First-principles data

- amorphous InGaZnO4, O atom (bonded to 1 In, 1 Ga and 2 Zn; 3.09 Å from the defect) at an O vacancy holding two H (charge 0; as one H on metal and a hydroxyl; the missing O was bonded to 3 In; nearest metals In at 2.0 Å, In at 2.2 Å, In at 2.3 Å, Zn at 3.0 Å and In at 3.2 Å): HSE06 on r2SCAN geometries (remark: such values missed their lab check; a learned potential made the glass; includes a lasting rearrangement of the glass) nuclear quadrupole coupling constant C_Q of ¹⁷O -2.01 MHz
- amorphous indium-gallium oxide (1:2 In:Ga), O atom (bonded to 2 In and 2 Ga; 3.91 Å from the defect) at interstitial H (charge -1; as a hydroxyl; nearest metals Ga at 2.4 Å, Ga at 2.5 Å, Ga at 2.7 Å, Ga at 2.8 Å and In at 3.2 Å): HSE06 on r2SCAN geometries (remark: such values missed their lab check; a learned potential made the glass; it may ionize in a larger cell; metals trap two of the electrons, and in HSE06 such forms are almost never as stable as charge +1) nuclear quadrupole coupling constant C_Q of ¹⁷O 2.70 MHz
- amorphous In-Ga-Zn oxide (In:Ga:Zn = 4:1:1), O atom (bonded to 3 In; 3.03 Å from the defect) at an O vacancy (charge 0; the missing O was bonded to 4 In; nearest metals In at 1.9 Å, In at 2.2 Å, In at 2.3 Å, In at 2.7 Å and In at 3.9 Å): r²SCAN (remark: such values missed their lab check; a learned potential made the glass) nuclear quadrupole coupling constant C_Q of ¹⁷O 5.27 MHz, asymmetry ηQ of the quadrupole coupling tensor 0.56
- amorphous gallium-zinc oxide (5:1 Ga:Zn), O atom (bonded to 3 Ga at 1.86 to 1.96 Å) (the 3rd highest in coupling of 3 such), defect-free, quenched sample 8: LAK on r2SCAN geometries (remark: such values missed their lab check; a learned potential made the glass) nuclear quadrupole coupling constant C_Q of ¹⁷O 3.32 MHz
- amorphous Ga2O3, O atom (bonded to 3 Ga; 3.36 Å from the defect) at an O vacancy (charge +2; the missing O was bonded to 3 Ga; nearest metals Ga at 1.6 Å, Ga at 2.0 Å, Ga at 2.1 Å, Ga at 3.6 Å and Ga at 3.6 Å): r²SCAN (remark: such values missed their lab check; a learned potential made the glass; includes a lasting rearrangement of the glass) nuclear quadrupole coupling constant C_Q of ¹⁷O 6.57 MHz, asymmetry ηQ of the quadrupole coupling tensor 0.82
- a-InGaZnO (In:Ga:Zn = 3:2:1), O atom (bonded to 2 In and 1 Ga; 3.04 Å from the defect) at an O vacancy holding one H (charge +1; as H on metal; the missing O was bonded to 1 Ga and 3 Zn; nearest metals Ga at 1.8 Å, Zn at 2.1 Å, Zn at 2.4 Å, Zn at 2.5 Å and In at 3.2 Å): r²SCAN (remark: such values missed their lab check; a learned potential made the glass) nuclear quadrupole coupling constant C_Q of ¹⁷O 5.11 MHz, asymmetry ηQ of the quadrupole coupling tensor 0.64
- a-InGaZnO (In:Ga:Zn = 1:2:1), O atom (bonded to 2 Ga and 1 Zn at 1.85 to 1.91 Å), defect-free, quenched sample 6: LAK on r2SCAN geometries (remark: such values missed their lab check; a learned potential made the glass) nuclear quadrupole coupling constant C_Q of ¹⁷O 4.49 MHz
- a-InGaZnO (In:Ga:Zn = 2:3:1), O atom (bonded to 4 In; 2.98 Å from the defect) at an O vacancy (charge +2; the missing O was bonded to 1 In and 2 Ga; nearest metals Ga at 2.0 Å, In at 2.0 Å, Ga at 3.0 Å, Ga at 3.1 Å and Ga at 3.5 Å): HSE06 on r2SCAN geometries (remark: such values missed their lab check; a learned potential made the glass; the sign means little, as η is near 1) nuclear quadrupole coupling constant C_Q of ¹⁷O 2.94 MHz